First-principles data

RPBE run on SnSi2O6 in C2 (remark: doubtful) finished: reciprocal of the direction-averaged inverse hole effective mass = 2.872 mₑ
PBE run on SnSi7C8 in R3m, -1.5% uniaxial strain along [0001], other dimensions held (remark: doubtful: the gap is so narrow that the bands may be inverted) finished: reciprocal of the direction-averaged inverse hole effective mass = 0.631 mₑ
PBEsol run on orthorhombic disilver sulfate, -3% biaxial strain in the (100) plane, other dimensions held finished: reciprocal of the direction-averaged inverse hole effective mass = 1.117 mₑ, E_strained − E_unstrained = 16.46 meV atom⁻¹, half-trace of the in-plane stress tensor (compression negative) = -6.570 GPa
LDA run on In4AlGaSe3S3 in Cm, at 1.5 GPa finished: reciprocal of the direction-averaged inverse hole effective mass = 0.297 mₑ
PBEsol run on trigonal InGaAlP₃ in P3m1, #156 finished: reciprocal of the direction-averaged inverse hole effective mass = 0.236 mₑ, Hill-averaged shear modulus G_H = 41.99 GPa, Hill-averaged Young's modulus = 106.8 GPa, single-crystal elastic constant C11 = 139.6 GPa, single-crystal elastic constant C12 = 48.40 GPa
vdW-DF-cx run on MnHfO2Br2 in Cmm2 (remark: doubtful) finished: reciprocal of the direction-averaged inverse hole effective mass = 1.805 mₑ
PBE run on rhombohedral Y₂Sc₄InN₇ in R3m, #160, +1% biaxial strain in the (11-20) plane finished: reciprocal of the direction-averaged inverse hole effective mass = 0.418 mₑ, E_strained − E_unstrained = 3.003 meV atom⁻¹, half-trace of the in-plane stress tensor (compression negative) = 3.825 GPa
PBEsol run on tetragonal YAlN₂ in I4₁/amd, #141 finished: reciprocal of the direction-averaged inverse hole effective mass = 0.433 mₑ
LDA run on orthorhombic ordered InCl₀.₅I₀.₅ in Amm2, #38 finished: reciprocal of the direction-averaged inverse hole effective mass = 0.221 mₑ
r2SCAN run on trigonal ordered Cd₀.₅Zn₀.₅Te in P3m1, #156, -1% biaxial strain in the (0001) plane finished: reciprocal of the direction-averaged inverse hole effective mass = 0.265 mₑ, E_strained − E_unstrained = 1.834 meV atom⁻¹, half-trace of the in-plane stress tensor (compression negative) = -0.862 GPa
r2SCAN run on monoclinic ZrGeSi₄N₈ in Pm, #6 finished: reciprocal of the direction-averaged inverse hole effective mass = 1.306 mₑ
PBEsol run on orthorhombic Na₂LiS₃ in Amm2, #38, +2% biaxial strain in the (001) plane, other dimensions held finished: reciprocal of the direction-averaged inverse hole effective mass = 0.906 mₑ, E_strained − E_unstrained = 3.102 meV atom⁻¹, half-trace of the in-plane stress tensor (compression negative) = 1.413 GPa
r2SCAN run on monoclinic TaVO₅ in P2₁/m, #11 finished: reciprocal of the direction-averaged inverse hole effective mass = 2.467 mₑ
PBE run on YCl3, sheet, -1.5% biaxial strain in its plane finished: reciprocal of the direction-averaged inverse hole effective mass = 1.547 mₑ, E_strained − E_unstrained = 2.395 meV atom⁻¹, average in-plane stress (tensile positive) = -0.400 N/m
PBE+D3(BJ) run on monoclinic Cs₂SiSe₃ in C2/m, #12, +5.4% shear strain between [001] and [010] finished: reciprocal of the direction-averaged inverse hole effective mass = 1.490 mₑ
PBE run on orthorhombic ordered AlP₀.₅As₀.₅ in Pmn2₁, #31 (remark: doubtful) finished: reciprocal of the direction-averaged inverse hole effective mass = 0.455 mₑ
LDA run on CsBiF4 in R-3m finished: reciprocal of the direction-averaged inverse hole effective mass = 1.681 mₑ, Hill-averaged shear modulus G_H = 22.50 GPa, Hill-averaged Young's modulus = 60.20 GPa, single-crystal elastic constant C11 = 97.12 GPa, single-crystal elastic constant C12 = 54.45 GPa
r2SCAN run on InAl5P2As4 in Pmm2, -1.2% biaxial strain in the (010) plane finished: reciprocal of the direction-averaged inverse hole effective mass = 0.296 mₑ
PBEsol run on monoclinic ordered Hf₀.₅Ti₀.₅O₂ in Pc, #7, -1.5% biaxial strain in the (010) plane (remark: doubtful) finished: reciprocal of the direction-averaged inverse hole effective mass = 4.275 mₑ
SCAN run on PbCdS2 in R3m finished: reciprocal of the direction-averaged inverse hole effective mass = 0.908 mₑ
r2SCAN run on trigonal titanium(IV) oxide in P3₂21, #154 (remark: doubtful) finished: reciprocal of the direction-averaged inverse hole effective mass = 1.714 mₑ; vs experiment: TiO2 (anatase, I41/amd): hole mass = 0.8 m_e (298 K)
PBE run on Al8P5As3 in Pm, on the lattice of Ga8P5As3 finished: reciprocal of the direction-averaged inverse hole effective mass = 0.357 mₑ
PBE run on orthorhombic HfSnO₄ in Cmmm, #65, -0.8% biaxial strain in the (100) plane (remark: doubtful) finished: reciprocal of the direction-averaged inverse hole effective mass = 1.764 mₑ
PBEsol run on monoclinic HfSn₃O₈ in C2/m, #12 finished: reciprocal of the direction-averaged inverse hole effective mass = 1.540 mₑ
PBE run on rhombohedral ordered Sc₀.₅In₀.₅N in R3̄m, #166 finished: reciprocal of the direction-averaged inverse hole effective mass = 0.424 mₑ
LDA run on orthorhombic KVSO₆ in P2₁2₁2₁, #19, +5.4% shear strain between [100] and [010] finished: reciprocal of the direction-averaged inverse hole effective mass = 5.075 mₑ, E_strained − E_unstrained = 1.829 meV atom⁻¹, shear stress = 0.825 GPa
PW91 run on monoclinic MgSc₆HfO₁₂ in C2, #5, -1% biaxial strain in the (001) plane finished: reciprocal of the direction-averaged inverse hole effective mass = 2.829 mₑ
PBEsol run on orthorhombic ordered Hf₀.₅Zr₀.₅O₂ in Pmn2₁, #31, at 2 GPa finished: reciprocal of the direction-averaged inverse hole effective mass = 1.957 mₑ
PBE run on rhombohedral CdInAlO₄ in R3m, #160, -1% uniaxial strain along [0001] (remark: doubtful: the differences between the cells may be largely numerical noise or rounding) finished: reciprocal of the direction-averaged inverse hole effective mass = 3.047 mₑ
PBE+D3(BJ) run on orthorhombic Al₂B₂N₃As in Pmm2, #25 (remark: doubtful) finished: reciprocal of the direction-averaged inverse hole effective mass = 0.401 mₑ
revPBE run on orthorhombic ordered Sc₀.₇₅In₀.₂₅N in Cmmm, #65, +2% uniaxial strain along [001] finished: reciprocal of the direction-averaged inverse hole effective mass = 0.420 mₑ
r2SCAN run on monoclinic Cd₂HfSnO₆ in C2/m, #12 finished: reciprocal of the direction-averaged inverse hole effective mass = 2.010 mₑ